Calculated properties

Compound	Symmetry	Case	Method	Remark	Result
MnIO₂	R3̄m, rhombohedral	-	r²SCAN+U	-	net spin moment 0.00 μB/atom
Eu₂SI₂	R3̄m, rhombohedral	-	r²SCAN+rVV10 shifted to the HSE06 gap	-	long-wavelength index of refraction 2.45; electronic dielectric constant 6.01; refractive index at 589 nm 1.97; long-wavelength Δn 0.353; double refraction for 589 nm light 0.463; direct-transition absorption onset at α = 1 × 10⁴ cm⁻¹ 1.78 eV
AuSc6Se5	C2/m	-	r²SCAN	-	interband contribution to ε_2 at 3 eV 2.6; interband contribution to ε_2 at 5 eV 8.2
HfScBa₂Se₆	Fm3̄m, cubic	-	r²SCAN+rVV10	-	unscreened plasma frequency 2.31 eV; root-mean-square Fermi velocity 4.02 ×10⁵ m/s; ρ_0 × λ 37.5 ×10⁻¹⁶ Ω m²
CoVGe	F4̄3m, cubic	-	HSE	-	calculated minimum direct band gap 2.13 eV; bandgap calculated with spin–orbit coupling (SOC) 1.60 eV
Cu2Ag5Au4	P2/m	-	r²SCAN	-	ratio of absorption cross-section to particle volume for a small sphere suspended in water at wavelengths of 400 to 700 nm 30 μm²/μm³; ratio of absorption cross-section to particle volume for a small sphere suspended in water at wavelengths of 700 to 1350 nm 2.4 μm²/μm³
Cr₂DyGe₂	I4/mmm, tetragonal	-	r²SCAN	metallic, and in good metals electrons carry most of the heat	bulk/shear modulus ratio 1.63; longitudinal sound velocity v_L 4.77 km/s; transverse sound velocity 2.77 km/s; average speed of sound 3.07 km/s; θ_Debye 349 K; minimum phonon thermal conductivity 0.84 W/mK
TaLaN₃	C2/m, monoclinic	-	r²SCAN	-	absolute value of the nuclear quadrupole coupling constant of tantalum 899 MHz; highest zero-field quadrupole resonance frequency of the Ta nuclei 189 MHz
Co₅MnTi₄	P4/mmm, tetragonal	-	r²SCAN	-	saturation magnetic polarisation J_s 0.70 T; P(E_F) 64 %
Cu₄Pd₁₅Cr	P4/mmm, tetragonal	-	r²SCAN	-	density of states at the Fermi energy 1.18 per eV per atom
PtFeBa₂O₆	R3̄m, rhombohedral	-	r²SCAN+U	-	modulus of rigidity 49.0 GPa; elastic modulus (E) 130 GPa; Poisson's coefficient ν 0.33; ρ 7.52 g/cm3; bulk modulus B 128 GPa; universal anisotropy index A^U 0.80
Zn₄NiTi₅	P4/mmm, tetragonal	-	r²SCAN	-	unscreened plasma frequency 4.21 eV; root-mean-square Fermi velocity 3.75 ×10⁵ m/s; ρ_0 × λ 11.5 ×10⁻¹⁶ Ω m²; lowest Drude plasma frequency 3.09 eV; largest principal value of ω_p 4.67 eV; resistivity × MFP along the best axis 9.32 ×10⁻¹⁶ Ω m²
GaZnNi	Amm2, orthorhombic	-	r²SCAN	-	density of states at the Fermi energy 0.39 per eV per atom
LaK₃Te₂O₉	P6₃/mmc, hexagonal	-	r²SCAN	-	enthalpy of formation -1.94 eV/atom
Y2Ru2Sn	C2/c	119Sn Mössbauer spectrum	r²SCAN	-	chemical isomer shift of tin relative to SnO₂ or CaSnO₃ 1.64 mm/s; Mössbauer quadrupole splitting of tin 1.18 mm/s; electric field gradient (EFG) V_zz at tin nuclei -14.2 ×10²¹ V/m²; asymmetry parameter of the electric field gradient at Sn 0.06
Sc₂Te₃	R3̄m, rhombohedral	-	r²SCAN+rVV10 shifted to the HSE06 gap	-	real part of the refractive index at 589 nm with the electric field perpendicular to c 4.36; refractive index for 589 nm light polarised parallel to the c-axis 3.81